DFT results

Crystal, Method, Result
LaGaO3/LaAl0.75Y0.25O3 heterostructure on SrTiO3(001), a dielectric-dependent hybrid+SOC, valence band offset ΔEv (positive if lower in the second layer) -0.0730 eV; calculated band gap of the first layer 5.78 eV; calculated band gap of the second layer 6.40 eV
CaCrO4(100)/SnO2(100), r2SCAN+rVV10, work per unit area to separate the interface into two free surfaces 0.475 J m-2; shortest nearest-neighbor distance across the interface 2.15 Å; dipole potential step across the interface -1.01 eV